Formula; Space group; Case; Functional; Remark; Calculated maximum bandgap in the neighbourhood of the Fermi energy [eV]; Calculated energy gap between occupied and unoccupied states [eV]; Total magnetization of the cell [Bohr magnetons]; max. atomic spin moment ms [Bohr magnetons]
BiBaO₃; R3; neutral vacant bismuth site (site 1 of 2), 30-atom cell; DFT-HSE06; doubtful: the moment doesn't fit the electron count, so bands are partly filled on this k-mesh; 0.492; 0.000; 1.5; 0.609